Calculated properties

cubic FeSc3Ca [Pm-3m]
functional: r2SCAN
mean spins by Hirshfeld partitioning (Fe): 0.95 μB

tetragonal PdCo2Ta2 [P4/mbm]
functional: r2SCAN
mean spins by Hirshfeld partitioning (Co): 0.58 μB

TiTaMn [Imma]
functional: r2SCAN
mean spins by Hirshfeld partitioning (Mn): 1.90 μB

cubic CuCoHfSc [F-43m]
functional: r2SCAN
mean spins by Hirshfeld partitioning (Co): 1.26 μB

Zr4FeIr [I422]
functional: r2SCAN
mean spins by Hirshfeld partitioning (Fe): 1.55 μB

orthorhombic ZnCo2HfY [Imm2]
functional: r2SCAN
mean spins by Hirshfeld partitioning (Co): 0.84 μB

La12Co6Sn [Im-3]
functional: r2SCAN
mean spins by Hirshfeld partitioning (Co): 0.79 μB

tetragonal Co2Ti2Mg [P4/mbm]
functional: r2SCAN
remark: The state that began with all its spins parallel has lost its moments, and lies 5.1 meV per spin above this order in r2SCAN, which is far less than parallel spins do in the model. So its spins don't follow the model, and none of these values can be relied on
mean spins by Hirshfeld partitioning (Co): 0.67 μB

cubic Fe2ZrHf [Fm-3m]
functional: r2SCAN
mean spins by Hirshfeld partitioning (Fe): 1.18 μB

hexagonal Al3FeTi3Si2 [P-62m]
functional: r2SCAN
mean spins by Hirshfeld partitioning (Fe): 1.14 μB

MnRu5 [P-62m]
functional: r2SCAN
mean spins by Hirshfeld partitioning (Mn): 3.00 μB

Sc6FeIn2 [P-62m]
functional: r2SCAN
mean spins by Hirshfeld partitioning (Fe): 2.09 μB

orthorhombic CuCoZrHf [Amm2]
functional: r2SCAN
mean spins by Hirshfeld partitioning (Co): 0.99 μB

cubic AlCuCoNb [F-43m]
functional: r2SCAN
mean spins by Hirshfeld partitioning (Co): 1.01 μB

orthorhombic CrMo5 [Cmmm]
functional: r2SCAN
mean spins by Hirshfeld partitioning (Cr): 1.34 μB

hexagonal AlVTi [P63/mmc]
functional: r2SCAN
mean spins by Hirshfeld partitioning (V): 1.97 μB

Ti5VZn2 [I4/mmm]
functional: r2SCAN
mean spins by Hirshfeld partitioning (V): 1.67 μB

cubic Co6Y12Te [Im-3]
functional: r2SCAN
mean spins by Hirshfeld partitioning (Co): 0.85 μB

hexagonal FeTi6S2 [P-62m]
functional: r2SCAN
mean spins by Hirshfeld partitioning (Fe): 0.94 μB

tetragonal CrMoSc2 [P4mm]
functional: r2SCAN
mean spins by Hirshfeld partitioning (Cr): 1.50 μB

cubic ZnIrCoZr [F-43m]
functional: r2SCAN
mean spins by Hirshfeld partitioning (Co): 1.28 μB

orthorhombic zirconium cobalt [Pnma]
functional: r2SCAN
remark: The state that began with all its spins parallel has lost its moments, and lies 24 meV per spin above this order in r2SCAN, which is far less than parallel spins do in the model. So its spins don't follow the model, and none of these values can be relied on
mean spins by Hirshfeld partitioning (Co): 0.88 μB

Ti4CrBi2 [I4/mcm]
functional: r2SCAN
mean spins by Hirshfeld partitioning (Cr): 1.12 μB

hexagonal Al3Fe2Ti3 [P-62m]
functional: r2SCAN
mean spins by Hirshfeld partitioning (Fe): 1.75 μB

cubic CrMo [Pm-3m]
functional: r2SCAN
mean spins by Hirshfeld partitioning (Cr): 0.78 μB

tetragonal CuFeSc2C [P4/mmm]
functional: r2SCAN
mean spins by Hirshfeld partitioning (Fe): 1.97 μB

monoclinic VRb2TeSe2 [C2/m]
functional: r2SCAN
mean spins by Hirshfeld partitioning (V): 0.57 μB

tetragonal Fe4MnTi5 [P4/mmm]
functional: r2SCAN
mean spins by Hirshfeld partitioning (Mn): 1.03 μB

hexagonal Ga3RuCo2Zr3 [P-62m]
functional: r2SCAN
mean spins by Hirshfeld partitioning (Co): 0.96 μB

Sc5Co2PtIn2 [P4/mbm]
functional: r2SCAN
mean spins by Hirshfeld partitioning (Co): 0.69 μB

tetragonal Co2TiMg [P4/mmm]
functional: r2SCAN
mean spins by Hirshfeld partitioning (Co): 0.96 μB

Zr6CoNi [I4/mmm]
functional: r2SCAN
mean spins by Hirshfeld partitioning (Co): 1.43 μB